With a search for surface states (r2SCAN), we obtain for Al2GaN3 in Cmc21, orthorhombic (face: (0 1 0)) a calculated energy gap at the crystal face of 2.90 eV.